Calculated properties

| Compound | Symmetry | System | Theory | Remark | Result | experimental value |
|---|---|---|---|---|---|---|
| monoclinic Nb2S3 | P21/m, no. 11 | (10-1)-oriented surface | r2SCAN | - | work function 4.84 eV | - |
| tetragonal thorium nitride iodide | P4/nmm, no. 129 | - | r²SCAN+D4 | - | density 7.80 g/cm³; energy above competing phases -369 meV/atom | - |
| Rb6PdSi2 | R-3m | - | r2SCAN | - | magnetic moment 0.00 μB per atom | - |
| SrLaFeO4 | P4/nmm | - | r²SCAN+U | - | density 6.00 g/cm³; energy above competing phases -16 meV/atom | - |
| double perovskite LuBa2SbO6 | - | - | HSE06 | - | calculated band gap 5.41 eV | - |
| orthorhombic Cu4Te5Se | Pmmn, no. 59 | - | r2SCAN | - | calculated band gap 0.00 eV | - |
| monoclinic Ga2Gd4O9 | P21/c, no. 14 | - | r2SCAN | without LO-TO splitting | highest zone-center phonon 794 cm⁻¹ | - |
| rhombohedral GaCu2Ba | R-3m, no. 166 | - | r2SCAN | - | density 6.18 g/cm³; energy above competing phases 4 meV/atom; cohesive energy 3.42 eV/atom; states at Fermi level 0.45 per eV per atom | - |
| zinc-blende GeSi | F-43m | - | evGW0 | - | calculated band gap 1.29 eV | Si0.5Ge0.5 (alloy, amorphous): optical gap 1.45 eV (film, hydrogenated a-Si,Ge:H, about 50 at.% Ge, glow discharge, Tauc plot) |
| Mg3Au6Zn | P21/m | - | r2SCAN | - | volume 17.1 Å³ per atom | - |
| L12 InPt3 | Pm-3m, no. 221 | (111)-oriented surface | RPA, on RPBE's structures | - | adsorption energy of CO in the RPA -1.37 eV | - |
| monoclinic Sn8PoC8N8S7F8 | Cm, no. 8 | - | r²SCAN+rVV10 | - | density 3.61 g/cm³; energy above competing phases 272 meV/atom; cohesive energy 4.59 eV/atom | - |